Computed values

HgZn2Cd2STe4 (C2)
functional: Stillinger-Weber (force field)
excess enthalpy over a mechanical mixture of I-4 HgZn4STe4 and I-4 HgCd4STe4: 5.242 meV atom⁻¹